{"compound": "unpassivated silicon (100) in the p(2×2) tilted-dimer structure", "system": "C atom (bonded to 3 H and N; C-N 1.46 Å) of intact adsorbed HfCp(NMe2)3, coverage 0.85 per nm²", "method": "PBEsol ΔSCF on r2SCAN+rVV10 geometries", "remark": "its lab check passed, but had no case like this; partly dissociated, with a bond stretched by over 18%", "core-level C 1s binding energy (from the vacuum level of the adsorbate-free surface, calibrated to one measured line) [eV]": 290.53}
{"compound": "bare NiAl(110) surface", "system": "Cl atom (bonded to Mo) of intact adsorbed MoOCl4, coverage 1.08 per nm²", "method": "r2SCAN+rVV10", "remark": "may be in another magnetic state; at best metastable, as a reacted form is lower", "bond length Cl-Mo [Å]": 2.30, "height above the adsorbate-free surface's top heavy atom [Å]": 4.6}